First-principles data

Task: estimate the r2SCAN result for Zr32C31 (space group Pm-3m).
Answer: average QTAIM atomic volume of Zr 11.9 Å3 and average QTAIM atomic volume of C 14.7 Å3

Task: estimate the r2SCAN result for ScCu6Au6 (space group Immm).
Answer: average QTAIM atomic volume of Sc 11.1 Å3, average QTAIM atomic volume of Cu 11.1 Å3 and average QTAIM atomic volume of Au 20.0 Å3

Task: estimate the r2SCAN+U result for Li₂Ni(PO₄)F (space group Pnma, #62).
Answer: average QTAIM atomic volume of Li 3.2 Å3, average QTAIM atomic volume of Ni 8.8 Å3, average QTAIM atomic volume of P 2.7 Å3, average QTAIM atomic volume of O 14.4 Å3 and average QTAIM atomic volume of F 13.1 Å3

Q: What does r2SCAN+rVV10 give for NaAg₃Br₄ (space group I4̄2m, #121)?
A: The average QTAIM atomic volume of Na is 10.5 Å3, the average QTAIM atomic volume of Ag is 25.3 Å3 and the average QTAIM atomic volume of Br is 39.4 Å3.

Task: estimate the r2SCAN result for YScCmSbO₇ (space group Imma, #74).
Answer: average QTAIM atomic volume of Y 12.5 Å3, average QTAIM atomic volume of Sc 8.4 Å3, Bader basin volume averaged over Cm sites 16.9 Å3, average QTAIM atomic volume of Sb 9.0 Å3 and average QTAIM atomic volume of O 13.6 Å3

Q: What does r2SCAN+rVV10 give for Ce₃Al₂I₂ (space group C2/m, #12)?
A: The average QTAIM atomic volume of Ce is 26.2 Å3, the average QTAIM atomic volume of Al is 27.2 Å3 and the average QTAIM atomic volume of I is 43.6 Å3.

Task: estimate the r2SCAN result for HfTi5 (space group P-62m).
Answer: average QTAIM atomic volume of Hf 26.2 Å3 and average QTAIM atomic volume of Ti 16.4 Å3

Q: What does r2SCAN+U give for Tl₂InPuBr₆ (space group P2₁/c, #14)?
A: The average QTAIM atomic volume of Tl is 33.6 Å3, the average QTAIM atomic volume of In is 31.9 Å3, the average QTAIM atomic volume of Pu is 21.5 Å3 and the average QTAIM atomic volume of Br is 40.8 Å3.